Calculations on AgCrZrSe₄ (Imma, no. 74) with HSE06 yield a calculated band gap of 0.97 eV.
Calculations on CeNi₂Sn (Pmma, no. 51) with r2SCAN yield a calculated band gap of 0.00 eV.
Calculations on Sr₃SbBr₃ (Pm-3m, no. 221) with HSE06 yield a calculated band gap of 2.24 eV.
Calculations on Mn2Sb2O7 (P3121) with HSE06 yield a calculated band gap of 1.86 eV.
Calculations on PdCl₅ (P-1, no. 2) with HSE06 yield a calculated band gap of 1.56 eV.
With r2SCAN, we obtain for W3Mo3B4 (Amm2) a calculated band gap of 0.00 eV.
Calculations on YPd₃Ga₂ (P6₃/mmc, no. 194) with r2SCAN yield a calculated band gap of 0.00 eV.
With HSE06, we obtain for Ag₆ZnF₈ (R-3, no. 148) a calculated band gap of 2.21 eV.
Calculations on Na₄U₃RuN₈ (R-3m, no. 166) with HSE06 yield a calculated band gap of 1.34 eV.
With HSE06, we obtain for Cs₂Li₂ThSe₄ (C2/m, no. 12) a calculated band gap of 2.75 eV.
With HSE06, we obtain for NaMgAlCl6 (P-31c) a calculated band gap of 6.45 eV.
Calculations on Na3Np3SnS8 (R-3m) with r2SCAN yield a calculated band gap of 0.00 eV.
With HSE06, we obtain for PmBiO4 (C2/c) (remark: 4f levels left out) a calculated band gap of 2.28 eV.
With HSE06, we obtain for C₁₃H₂₂SSi₂ (P-1, no. 2) a calculated band gap of 2.90 eV.
Calculations on Rb3NpO4(OH)2·H2O (P21/c) with HSE06 yield a calculated band gap of 3.68 eV.
Calculations on Tl₂HfO₃ (P2₁/m, no. 11) with r2SCAN+rVV10 yield a calculated band gap of 1.74 eV.
Calculations on RbTl2ZnBr5 (I4/mcm) with HSE06 yield a calculated band gap of 3.81 eV.
With HSE06, we obtain for C4H8ClNO2S (P21/c) a calculated band gap of 4.56 eV.
With r2SCAN+rVV10, we obtain for CuMnTe4 (P2/m) a calculated band gap of 0.00 eV.
Calculations on TlGa₂I₃ (I4/mmm, no. 139) with HSE06 yield a calculated band gap of 2.12 eV.
Calculations on SrYAu₂ (P4/mmm, no. 123) with r2SCAN yield a calculated band gap of 0.00 eV.
Calculations on Ca₂CoPoO₆ (P2₁/c, no. 14) with r2SCAN+U yield a calculated band gap of 0.92 eV.
Calculations on RbGdO₂ (R-3m, no. 166) with HSE06 yield a calculated band gap of 4.95 eV.
With r2SCAN, we obtain for Sr2PdH6 (I4/mmm) a calculated band gap of 0.00 eV.
With r2SCAN, we obtain for Sr₂PtZn₄Ga₃ (P-4m2, no. 115) a calculated band gap of 0.00 eV.
With r2SCAN, we obtain for La₃SnO₆ (Cmc2₁, no. 36) a calculated band gap of 0.00 eV.
With HSE06, we obtain for Rb₄AgAuSb₂ (C2/m, no. 12) a calculated band gap of 1.72 eV.
With r2SCAN, we obtain for La₅In₃ (I4/mcm, no. 140) a calculated band gap of 0.00 eV.
Calculations on CsKFe2S4 (C2) with HSE06 yield a calculated band gap of 2.48 eV.
With r2SCAN, we obtain for VFe₃Co₂ (C2/m, no. 12) a calculated band gap of 0.00 eV.
Calculations on Nb₂W₃B₂ (C2/m, no. 12) with r2SCAN yield a calculated band gap of 0.00 eV.
Calculations on Li₄BiNiO₆ (C2, no. 5) with HSE06 yield a calculated band gap of 2.25 eV.